Computed values

Calculations on Lu_In in rock-salt InSe (substituted fraction x = 1/16) with DFT (PBEsol) yield a density of states N(E) averaged over approximately E_F ± 0.4 eV of 0.417 states/eV per atom.
Calculations on MnGa2SbO8 (space group Cmmm) with PBEsol+DMFT yield a long-time d-shell moment in the paramagnet (maximum over sites) of 2.279 μ_B and a largest equal-time local magnetic moment of any d shell of 2.687 μ_B.
With DFT (PBEsol), we obtain for Cu1 Hf1 Si4 Zr1 (space group #63) a K_0 of 142 GPa.
With DFT (r2SCAN), we obtain for the (110) surface of Au1 Cu4 (space group #139) (t_film = 7.7 Å) a work function of 4.78 eV.
With HLE17, we obtain for the (110) surface of Pd1 Rh1 Y1 Zn1 (space group #216) (t_film = 4.5 Å) a work function of 3.56 eV.
Calculations on Zn_i (q = 0) in Hg1 S5 Zn4 (space group #82) (40-atom cell, μ_i = μ_i(pure element)) with PBEsol+D3(BJ) (remark: doubtful: it includes the strain energy of another functional's geometry) yield an E_form of 2.18 eV.
Calculations on Fe9O10 (space group P-1) with DFT (r2SCAN) (remark: not the ground state) yield a density of states N(E) averaged over approximately E_F ± 0.4 eV of 0.308 states/eV per atom, a spin polarization near the Fermi level of -99.96 % and a largest atomic spin magnetic moment of 3.752 μ_B.
Calculations on As substituting for Sn (next to 2 Ge and 2 Si) in Sn2Ge5Si (space group Pm) (12.5% As) with TM yield a density of states N(E) averaged over approximately E_F ± 0.4 eV of 0.190 states/eV per atom.
With rev-vdW-DF2, we obtain for Ca1 F6 Tc1 (space group #225) (remark: doubtful: the average over energy may be far from the value at the Fermi level itself, and can even change the other way) a density of states N(E) averaged over approximately E_F ± 0.4 eV of 1.028 states/eV per atom.
Calculations on the (100) surface of Ge2 Mo1 Zr2 (space group #127) (t_film = 13.6 Å) with HISS+SOC yield a density of states N(E) averaged over approximately E_F ± 0.2 eV of 0.463 states/eV per atom.
With optB88-vdW, we obtain for the (110) surface of Nb1 Zn5 Zr4 (space group #123) (t_film = 4.8 Å) a density of states N(E) averaged over approximately E_F ± 0.2 eV of 1.201 states/eV per atom.
With DFT (r2SCAN), we obtain for the (101) surface of Ni2 Si2 Sr1 (space group #139) (t_film = 3.7 Å) a work function of 4.55 eV.
With DFT (PBEsol), we obtain for Cd1 Hg1 S1 Te1 (space group #9) a volume of 29.4 Å³ per atom.
Experimentally, undoped YNbO4 (C2/c) has an optical gap of 4.3 eV (luminescence excitation spectrum). Calculations on P_O (3-fold site) in fergusonite YNbO4 (substituted fraction x = 1/16) with DD-RSH-CAM yield a calculated widest band gap in the vicinity of the Fermi level of 2.266 eV, a calculated E_LUMO − E_HOMO of 2.266 eV, a total spin moment per cell of 1 μ_B and a largest atomic spin magnetic moment of 0.454 μ_B.
With DFT (r2SCAN), we obtain for Mg14MnGa (space group P-6m2) a unit-cell parameter a of 6.280 angstrom and a lattice constant c of 10.03 angstrom.
Calculations on a two-dimensional (2D) nanosheet of Pt1 Se4 (space group #14) (thickness of 2 layers) with DFT (LDA) yield a density of states N(E) averaged over approximately E_F ± 0.2 eV of 0.382 states/eV per atom.
Calculations on BaS (space group F-43m) with DFT (r2SCAN) yield a G_VRH of 3.64 GPa, an E_Hill of 10.48 GPa, an elastic tensor component C11 of 30.60 GPa, an elastic tensor component C12 of 28.28 GPa, an elastic tensor component C44 of 7.43 GPa and a Poisson's ratio (Voigt–Reuss–Hill average) of 0.440.
With r2SCAN+SOC, we obtain for the (001) surface of Mg1 Rh4 Se8 (space group #216) (t_film = 10.4 Å) a density of states N(E) averaged over approximately E_F ± 0.2 eV of 0.551 states/eV per atom.
With MEAM (force field), we obtain for the (110) surface of Ti2Ni (space group Cmcm) (8.5 Å film) a γ_surf of 2.46 J/m².
Calculations on chalcopyrite CuBSe2 with MS1 yield a heat of formation of -0.12 eV per atom.
Calculations on Ge_W in D019 WIr3 (substituted fraction x = 1/6) with DFT (r2SCAN) yield a unit-cell parameter a of 5.514 angstrom, a lattice constant c of 4.404 angstrom, an average distance from the impurity site to the 12 nearest atoms of 2.757 angstrom and a relative change in mean atomic volume of -0.186 %.
Calculations on the (010) surface of Zr2CoGa (space group P21/m) (5.6 Å film) with DFT (PBEsol) yield a γ_surf of 2.02 J/m².
Calculations on Sn_Al (11-fold site) in ε-Fe5Al8 (substituted fraction x = 1/16) with MACE-MPA-0 (machine-learned potential) yield a substitution energy E_sub of 1.11 eV.
With PET-MAD-S 1.6 (machine-learned potential), we obtain for Ga1 Mg1 Pd1 (space group #62) a heat of formation of -0.60 eV per atom.
With DFT (LDA), we obtain for the (010) surface of Pb2 Se1 Sn2 Te3 (space group #12) (t_film = 11.1 Å) an electron affinity (EA) of 4.58 eV.
With MACE-MPA-0 (machine-learned potential), we obtain for the (010) surface of LiVTiSe4 (space group Cm) (8.7 Å film) a γ_surf of 0.39 J/m².
With hybrid DFT (HSE06), we obtain for Pt_Ge (q = 0) in Ge1 Pt4 Si1 (space group #123) (24-atom simulation cell) a density of states N(E) averaged over approximately E_F ± 0.4 eV of 0.297 states/eV per atom.
With hybrid DFT (HSE06), we obtain for V_Ir (q = 0) in Ir1 La4 S1 Se2 (space group #10) (32-atom cell, μ_i = μ_i(pure element)) (remark: doubtful: it includes the strain energy of another functional's geometry) an E_form of 1.82 eV.
With HSE12, we obtain for Fe_Si in Cr3Si-type Mo3Si (substituted fraction x = 1/8) a density of states N(E) averaged over approximately E_F ± 0.4 eV of 0.367 states/eV per atom, a spin polarization near the Fermi level of -4.44 %, a total spin moment per cell of 3.604 μ_B and a largest atomic spin magnetic moment of 3.475 μ_B.
With DFT (LDA), we obtain for a two-dimensional (2D) nanosheet of Nb1 Se5 (space group #63) (layer count 1) (remark: doubtful) a work function of 4.42 eV.
With DFT (r2SCAN), we obtain for a two-dimensional (2D) nanosheet of Au1 Br4 Tl1 (space group #12) (layer count 1) an IP of 6.81 eV.
Calculations on a neutral Al-on-Y antisite in YCuZnAl2 (space group I4mm) (25-atom cell, from the pure elements) with TM (remark: doubtful: it includes the strain energy of another functional's geometry) yield an E_form of 3.43 eV.